## Si(111) with 100% of its topmost atoms present as Si–H (one H each), band of the antisymmetric deformation of CH3 bonded to Si (6 modes per cell) at the reacting site after the step Si-H* + SiMe3(NMe2) → Si-SiMe3* + HNMe2, lateral cell size 1.2 nm²
r2SCAN+rVV10 results
remark: not checked against measurements; this method's intensities are noisy on Si and Ge, and weak ones by twofold or more; the product may have lower forms
infrared intensity (per cell, field normal to the surface): 3.9 km/mol

## low-cristobalite SiO2(101) (single-silanol coverage: 4.9 nm⁻²), band of the twist of CH2 bonded to two C (one mode per cell) at the reacting site after the step O-H* + Si(nPr)Cl3 → O-Si(nPr)Cl2* + HCl, lateral cell size 1.6 nm²
rev-vdW-DF2 results
remark: not checked against measurements; the product may have lower forms
infrared intensity (per cell, field normal to the surface): 0.0 km/mol